Rh(hfac)(CO) adsorbed on Rh(100), hfac: hexafluoroacetylacetonate by rev-vdW-DF2 (remark: this method missed its lab check) → formation energy referenced to solid Rh and gas-phase CH<sub>4</sub>, H<sub>2</sub>O, HF and H<sub>2</sub> 9.12 eV
F-for-O substitution in amorphous In-Zn oxide with 2 In to every 1 Zn, O site, originally CN = 3 with r(O–In) = 2.05, 2.11, 2.13 Å, E<sub>C</sub> − E<sub>F</sub> = 0, w.r.t. ½F<sub>2</sub> and ½O<sub>2</sub> by HSE06 (relaxed in HSE06) (remark: a learned potential made the glass; not checked against measurements; one site in one model; includes a lasting rearrangement of the glass) → ΔE<sub>f</sub> (charge +1) -1.29 eV
interstitial oxygen near the interface between amorphous Al<sub>2</sub>O<sub>3</sub> and the underlying amorphous In<sub>3</sub>GaZn<sub>2</sub>O<sub>8</sub>, 6.2 Å into the amorphous In3GaZn2O8 from interface 2, bonded to 1 In + 2 O at charge +2, bonded to 2 In + 1 Zn at charge -2, Fermi level at the VBM of amorphous In3GaZn2O8, against O2 molecules by hybrid DFT (HSE06) (remark: one site in one model; the defect moves or rebonds away from this site; not converged with the cell's size; its depth differs with its charge; not checked against measurements) → ΔE<sub>f</sub>, charge state -2 4.00 eV
H interstitial near the amorphous Al<sub>2</sub>O<sub>3</sub>/monolayer MoS<sub>2</sub> interface, 0.4 Å into the monolayer MoS2 from interface 1, bonded to 1 O at charge +1, bonded to 1 S at charge -1, Fermi level at the VBM of monolayer MoS2, against H2 molecules by HISS (remark: one site in one model; not checked against measurements) → ΔE<sub>f</sub>, charge state -1 3.30 eV